## free-standing (011) slab of polar orthorhombic (Pca21) HfO<sub>2</sub> with 3 cation layers, polar axis c, bare, faces named by its polarization as cut
HSE06 on r²SCAN+rVV10 geometries results
remark: not checked against measurements
ΔE<sub>bulk</sub> of the parent phase relative to the m-phase (P21/c): 72.4 meV per cation

## In<sub>2</sub>O<sub>3</sub> (amorphous), In atom (bonded to 6 O at 2.08 to 2.37 Å), defect-free, quenched sample 1
r²SCAN with semicore states results
remark: such values missed their lab check, which had only other elements; a learned potential made the glass
C_Q(¹¹⁵In): -195 MHz

## clean Mo(110) surface, (1-ethyl-1,4-cyclohexadiene)(ethylbenzene)ruthenium adsorbed, 1.12 nm² cell
r²SCAN+rVV10 results
remark: crowded by its periodic images; the adsorbed molecule has a nearly broken bond
dipole moment change per cell upon adsorption (positive end outward = positive): 0.91 e Å
Φ(with adsorbate) − Φ(without adsorbate): -1.52 eV
ZPE correction to E<sub>ads</sub>: -0.25 eV
harmonic adsorption entropy at 250 °C and 1 bar: -203 J/(mol K)

## a single Cu adatom at a B step (with a triangular microfacet), with Ag in every second site of its edge, of Cu(111)
GGA-PBEsol results
remark: the adatom is metastable, as it's lower once it enters or rearranges the surface; the added element's arrangement is assumed
E(step foot) − E(terrace): -0.632 eV